When orthorhombic calcium nickel plutonium nitride CaNiPu2N4 (space group Cmcm, orthorhombic) is calculated with HSE06, the theoretical bandgap energy is 0.42 eV. We ran r²SCAN on monoclinic intermetallic RbK3Zn2Sn2 (space group Pm, monoclinic) and found that its theoretical bandgap energy is 0.48 eV. When monoclinic manganese zirconium tantalum oxide MnZr2TaO8 (space group C2/m, monoclinic) is calculated with HSE06, the theoretical bandgap energy is 2.69 eV. We ran HSE06 on tetragonal lithium cadmium indium sulfide LiCd2InS4 (space group I-42m, tetragonal) and found that its theoretical bandgap energy is 2.71 eV. We ran r²SCAN on monoclinic strontium yttrium protactinium nitride Sr2YPaN4 (space group P2/m, monoclinic) and found that its theoretical bandgap energy is 1.17 eV. When monoclinic HgAg2SiSe3S (space group Cm, monoclinic) is calculated with HSE06, the theoretical bandgap energy is 1.22 eV. When CaLaFe2O6 (space group Pmn21) is calculated with HSE06, the theoretical bandgap energy is 0.00 eV. When orthorhombic potassium iron chloride KFeCl3 (space group Pnma, orthorhombic) is calculated with HSE06, the theoretical bandgap energy is 3.90 eV. We ran r²SCAN on orthorhombic intermetallic Y2Pd4Al5 (space group Fmmm, orthorhombic) and found that its theoretical bandgap energy is 0.00 eV. We ran HSE06 on orthorhombic SrBa2Na3As2P (space group Amm2, orthorhombic) and found that its theoretical bandgap energy is 1.62 eV. When monoclinic C8H8Br2O6 (space group P21/c, monoclinic) is calculated with HSE06, the theoretical bandgap energy is 3.65 eV. When Na4ZnAs2 (space group R-3m) is calculated with HSE06, the theoretical bandgap energy is 1.21 eV. We ran r²SCAN+rVV10 on Cs4N2Br3 (space group C2/c) and found that its theoretical bandgap energy is 0.79 eV. We ran HSE06 on TeSO5 (space group P-1) and found that its theoretical bandgap energy is 4.95 eV. We ran HSE06 on cubic cesium technetium iodide Cs2TcI6 (space group Fm-3m, cubic) and found that its theoretical bandgap energy is 1.80 eV. We ran HSE06 on monoclinic potassium strontium cerium telluride K2SrCeTe4 (space group P2/m, monoclinic) and found that its theoretical bandgap energy is 1.15 eV. We ran HSE06 on cubic barium strontium gold phosphide BaSrAuP (space group F-43m, cubic) and found that its theoretical bandgap energy is 0.96 eV. When cubic Ta4GaTe4S4 (space group F-43m, cubic) is calculated with HSE06, the theoretical bandgap energy is 0.52 eV. When triclinic C20H16Cl2O4 (space group P-1, triclinic) is calculated with HSE06, the theoretical bandgap energy is 3.13 eV. When orthorhombic zirconium nitride Zr3N2 (space group Immm, orthorhombic) is calculated with HSE06, the theoretical bandgap energy is 0.00 eV. We ran HSE06 on orthorhombic barium yttrium sulfide BaY2S4 (space group Cmcm, orthorhombic) and found that its theoretical bandgap energy is 2.19 eV. We ran HSE06 on monoclinic V2O3F3 (space group Cm, monoclinic) and found that its theoretical bandgap energy is 2.65 eV. When tetragonal potassium manganese phosphide KMnP (space group P4/nmm, tetragonal) is calculated with HSE06, the theoretical bandgap energy is 2.05 eV. When monoclinic Ba2P7Cl (space group P21/m, monoclinic) is calculated with HSE06, the theoretical bandgap energy is 2.06 eV.